First-principles data

- hydroxylated monoclinic ZrO2(-111), with 4.5 bridging OH per nm², reaction butanal → butanal* (bound by its C and its O), 1.33 nm² cell: r2SCAN+rVV10 C-O distance at the transition state (a bond that the reaction forms) 1.89 Å, O-Zr distance at the transition state (a bond that the reaction forms) 2.26 Å, lower bound on the transition state's imaginary frequency 127 cm-1
- alpha-cristobalite SiO₂ (101) surface, single silanol coverage 4.9 /nm², reaction O-InMe2* + O3 → O-InMe(CH2-OOOH)* (oxidant's insertion; following O-H* + InMe3 → O-InMe2* + CH4; the grafted In is bonded to one O and one OH of the surface), surface supercell of 1.63 nm²: r2SCAN+rVV10 C-O distance at the transition state (a bond that the reaction forms) 3.19 Å, H-O distance at the transition state (a bond that the reaction forms) 1.22 Å, C-H distance at the transition state (a bond that the reaction breaks) 1.34 Å, lower bound on the transition state's imaginary frequency 1060 cm-1
- hydroxylated monoclinic-phase HfO₂ (-111), OH site density 2.3 per nm² terminal plus 2.3 per nm² bridging, reaction O-Hf(C5H5)(NMe2)2* + O3 → O-Hf(C5H5)(NMe2)(NMeCH2-OOOH)* (oxidant's insertion; following O-H* + HfCp(NMe2)3 → O-Hf(C5H5)(NMe2)2* + HNMe2; the grafted Hf is bonded to two O of the surface), surface supercell of 1.31 nm²: r2SCAN+rVV10 C-O distance at the transition state (a bond that the reaction forms) 3.36 Å, H-O distance at the transition state (a bond that the reaction forms) 1.28 Å, C-H distance at the transition state (a bond that the reaction breaks) 1.30 Å, lower bound on the transition state's imaginary frequency 973 cm-1